amorphous ternary oxide containing indium and zinc in a mole ratio of 2 to 1, O atom (bonded to 2 In and 1 Zn; 3.10 Å from the defect) at two interstitial H from a split H2 (charge 0; as one H on metal and a hydroxyl; the metals nearest to either H are Zn at 1.8 Å, In at 2.0 Å, Zn at 2.5 Å, In at 2.6 Å and In at 2.6 Å)
functional: DFT (r2SCAN)
remark: such values missed their lab check; a learned potential made the glass
¹⁷O QCC (C_Q): 5.04 MHz
EFG tensor asymmetry: 0.43

V_N defect in the interface region of SiO2 on GaN(1-100), 1.7 Å into the GaN from interface 1, total charge +1, reaction: the N vacancy + H2 → 2 H on its cations
functional: hybrid DFT (HSE06)
remark: one path at one site in one model; may include a change elsewhere in the stack; not checked against measurements
forward energy barrier: 0.09 eV
reverse barrier: 1.55 eV
reaction energy: -1.46 eV

bare Ta(110) slab, surface Ta atom (bonded to 10 Ta, and to 2 F and S of the adsorbate; 0.1 Å above the adsorbate-free surface's top heavy atom) beside reacted SF6 (split into FS (on Ta) and 5 × F (on Ta)), surface coverage 0.81 nm⁻²
functional: r2SCAN+rVV10
remark: other products may be lower
Ta-Ta bond length (min): 2.83 angstrom
largest bond length d(Ta–Ta): 3.44 angstrom
distance from Ta to the nearest F atom of the adsorbate: 2.26 angstrom
longest Ta–F bond length to the adsorbate: 2.27 angstrom
Ta–S(ads) bond length: 2.66 angstrom

free-standing (111) slab of monoclinic (P21/c) HfO2 with 6 cation layers, bare, doped with 2 N for O and 1 O vacancy per 49 Å² cell, dopants in the second cation layer
functional: r2SCAN+rVV10
remark: not checked against measurements; includes a lasting rearrangement of the host; includes a move of the O vacancy to the surface
energy of solution of nitrogen from NH3, releasing H2O: 3.015 eV per N
change in vacuum-level offset upon doping (face nearer the dopants minus far face): -0.78 eV

clean Mo(100) surface after addition of 1.3 F/nm², recoil ejection of F from the surface, single trajectory, topmost F bonded to 2 Mo atoms of the slab and given 5.767 eV of kinetic energy along the outward normal, 0.79 nm² supercell, T = 0 K
functional: r2SCAN molecular dynamics
remark: the fragment may still share charge with the slab where its flight was stopped
magnetisation integrated within the F's atomic spheres at t = 7.25 fs: 0.00 μB
magnetisation integrated within the F's atomic spheres at t = 15.54 fs: 0.00 μB
magnetisation integrated within the F's atomic spheres at t = 23.63 fs: 0.00 μB
magnetisation integrated within the F's atomic spheres at t = 35.03 fs: 0.00 μB
magnetisation integrated within the F's atomic spheres at t = 48.22 fs: 0.34 μB

TiN(111) with a complete NH monolayer at the would-be N positions, C atom (in C4H10AlO; bonded to H, O and 2 C) of the adsorbed product of the step N-H* + AlMe2(OiPr) → N-AlMe(OiPr)* + CH4, surface coverage 1.08 nm⁻²
functional: r2SCAN on r2SCAN+rVV10 geometries
remark: an idealized termination; the product may have lower forms
C Bader charge (ground state): 0.65 e

the reaction cyclo[CH2CH2CH2CH2CH2CH2CH2CH]* → cyclo[CH2CH2CH2CH2CH2CH2CHCH]* + H* on Al/Cu-terminated θ-CuAl2(101)
functional: optB88-vdW//rev-vdW-DF2
remark: not checked against measurements
reaction energy with each species adsorbed separately: 0.53 eV

a single Zr adatom at a close-packed step of W(110)
functional: RPBE
remark: the same calculation in r2SCAN+rVV10 missed its lab check on metal adatoms
Ead at the lower side of the step edge (isolated-atom reference, negative = stable): -6.714 eV

nitrogen incorporated in place of oxygen in an amorphous Ga-Zn-O network (Ga-to-Zn ratio of 2 to 1), charge +1, as N bonded to an O, with O bonded to Ga at 1.84 Å, Zn at 2.12 Å, and N bonded to Ga at 1.83 Å, Ga at 1.87 Å
functional: DFT (r2SCAN)
remark: a learned potential made the glass
d(O–N): 1.524 angstrom
harmonic frequency of the defect's highest localized mode with the host clamped: 897 cm^-1
Bader charge of that O: -0.91 e
Bader charge of that N: -0.93 e

cobalt disilicide (space group Fm-3m, No. 225), Zn solute, rich limits from the elemental reference phases or the onset of spontaneous vacancy formation, neglecting secondary compound phases
functional: optB86b-vdW on r2SCAN geometries
remark: the same calculation in r2SCAN missed its lab check; this route is in doubt
equilibrium Ea for Si-vacancy-assisted diffusion from the ground-state site, Co-rich: 2.80 eV
equilibrium activation energy for diffusion by the Si vacancy mechanism, relative to its most stable site (Si-rich limit): 3.78 eV

ordered Mg0.75Cd0.25Te (space group P-43m, No. 215), silver at an interstitial site, atomically ordered alloy, growth limit most favourable to defect formation, silver chemical potential of 0 eV measured from the element
functional: r2SCAN+rVV10 with HSE06 band edges
remark: a lower state may be missing; the guest may have taken a host atom's site; not checked against measurements
defect formation energy ΔHD,q (q = -1, EF = EV): 4.34 eV

amorphous ternary oxide containing gallium and zinc in a mole ratio of 1 to 1, O atom (bonded to 3 Ga; 2.68 Å from the defect) at an O vacancy holding two H (charge 0; as two H on metals; the missing O was bonded to 2 Ga and 1 Zn; nearest metals Ga at 1.7 Å, Ga at 2.9 Å, Ga at 3.1 Å, Zn at 3.6 Å and Ga at 3.7 Å)
functional: DFT (r2SCAN)
remark: such values missed their lab check; a learned potential made the glass; includes a lasting rearrangement of the glass
¹⁷O QCC (C_Q): 4.54 MHz
EFG tensor asymmetry: 0.09